{"compound": "AgCuAl6", "space_group": "Cmmm", "method": "HSE06", "remark": "doubtful: the k-mesh, or the interpolation on it, may be too coarse", "density of states within about 0.2 eV of the Fermi level [states/eV per atom]": 0.299}
{"compound": "Sn₂GeSi₉", "space_group": "P3m1", "system": "+2.4% [0001] uniaxial strain, lateral dimensions fixed", "method": "PBEsol+SOC", "density of states within about 0.4 eV of the Fermi level [states/eV per atom]": 0.146}